With GW (G0W0 from PBEsol), we obtain for C2Cl4N3P (space group Cmcm, No. 63) (at p = 2 GPa) a computed minimum direct band gap of 5.681 eV.

Calculations on AlInS2Se (space group Cmc2_1, No. 36) with HSE06+D3 yield a computed minimum direct band gap of 2.810 eV.

With SevenNet-l3i5 (machine-learned potential), we obtain for Au2Cu3Pd3 (space group Cmmm, No. 65) ((001) in-plane biaxial strain of +2%, no out-of-plane cell relaxation) a strain energy of 10.91 meV per atom and a mean biaxial stress (tension positive) of 5.589 GPa.

Calculations on CuFe2Zr3 (space group P4/mmm, No. 123) with MS-PBEl yield a computed electronic band gap of 0.00 eV.

With PET-OMat-S (machine-learned potential), we obtain for CsI6MnSc (space group P312, No. 149) an elastic stiffness coefficient c44 of 3.93 GPa, a VRH Poisson's ratio of 0.307, a polycrystalline longitudinal sound velocity of 2.053 km s⁻¹, a transverse acoustic velocity vT in polycrystalline form of 1.083 km s⁻¹ and a Debye temperature from elastic constants of 99.06 K.

Calculations on Ni7W (space group P-6m2, No. 187) with DFT-r2SCAN yield an elastic stiffness coefficient c44 of 70.43 GPa, a VRH Poisson's ratio of 0.333, a polycrystalline longitudinal sound velocity of 5.778 km s⁻¹, a transverse acoustic velocity vT in polycrystalline form of 2.892 km s⁻¹ and a Debye temperature from elastic constants of 434.0 K.

Calculations on Co2Ta (space group Fd-3m, No. 227) ((001) biaxial strain, ε = +1.5%) with DFT-HSE06 yield a density of states within about 0.2 eV of the Fermi energy of 0.642 states/eV per atom, a spin polarisation of the electronic states near the Fermi level of -8.32 % and a largest atomic spin magnetic moment of 2.009 μ_B.

Calculations on Am2BrClO2 (space group P4mm, No. 99) ((100) biaxial strain, ε = +3%) with mBEEF yield a net magnetic moment μ of 2.00 Bohr magnetons per atom.

Calculations on CuGaSTe (space group R3m) with DFT (LDA) (remark: doubtful: it includes the strain energy of another functional's geometry) yield a formation enthalpy of -0.26 eV/atom.

Calculations on AlCu2GaSe4 (space group Aem2, No. 39) ((001) biaxial strain, ε = +3.6%) with LC-ωPBE yield a computed minimum direct band gap of 5.511 eV.

Calculations on Ni3In (space group P63/mmc) with DFT-r2SCAN yield a bulk modulus B0 of 168 GPa.

With DFT-HSE06, we obtain for GeS3Sr (space group Pm-3m, No. 221) a formation enthalpy of -0.75 eV/atom.